Simulation summary

r2SCAN run on monoclinic Sc₂WC₂ in #12 finished: atomic volume = 14 Å3/atom
r2SCAN+rVV10 run on orthorhombic LaRhIn₂ in #63 finished: magnetic moment = 0.0 μB/atom
HSE06 run on Zn2CoTa2O8 in C2/c (remark: the magnetic order is undecided) finished: maximum local magnetic moment = 2.64 μ_B, net magnetization = 0.24 T, ferromagnetic stabilization energy relative to the lowest competing magnetic order = 0.0 meV per magnetic atom
r2SCAN+rVV10 run on trigonal Pt₇Au₂ (21̄1̄1) in #162 finished: surface energy σ = 1.9 J/m²
r2SCAN run on orthorhombic MgAg₆Cd (201) in #25 finished: surface energy σ = 0.9 J/m²
anisotropic Eliashberg theory in PBEsol run on orthorhombic Ba₃Sn₅ in #63 finished: Tc (aniso. Eliashberg) = 0.6 K
r2SCAN run on cubic MnCd in #221 finished: bulk elastic modulus = 78 GPa
r2SCAN run on CaSiO3 in P21/c finished: modulus of rigidity (G) = 48 GPa, Young's modulus = 124 GPa
AMSET without the carriers' screening of phonons (r2SCAN's bands fitted to HSE06's, with spin-orbit coupling) run on Ba2AgInO4 in P4/mbm, temperature: 600, bands: hse06, carriers: holes, doping: 19 finished: μp at 600 K from AMSET = 4 cm2/V·s, AMSET hole mobility along the second-best axis at 600 K = 6 cm2/V·s, relative contribution of polar optical phonons to hole scattering in the pure crystal at 600 K = 98 %, inverse hole lifetime due to polar phonons in the impurity-free crystal at 600 K = 555.2 per ps, hole mobility at p = 10¹⁹ cm⁻³ and 600 K (AMSET) = 4 cm2/V·s, electrical conductivity σ computed with AMSET for 10¹⁹ cm⁻³ hole doping at 600 K = 6 S/cm
r2SCAN run on CuGaGeS4 in I-4, (110) surface (remark: may be polar) finished: surface energy σ = 0.7 J/m²
perturbation theory (r2SCAN) run on monoclinic HgZn₂Se₃ in #9 finished: ion-clamped dielectric constant passed to AMSET = 7.9
r2SCAN+rVV10 run on orthorhombic In₄S₃ in #58 finished: enthalpy of formation = -0.6 eV atom⁻¹
HSE06 run on wurtzite ZnSe in P63mc finished: enthalpy of formation = -0.9 eV atom⁻¹; vs measured: ZnSe (F-43m): formation enthalpy = -159.1 kJ/mol (298 K)
HSE06 run on rhombohedral CaCdO₂ in #166 finished: atomic volume = 13 Å3/atom
r2SCAN run on Cu6TaNbTe8 in P-4m2 finished: atomic volume = 26 Å3/atom
r2SCAN run on monoclinic Hf₄BN₃ in #12 finished: bulk elastic modulus = 249 GPa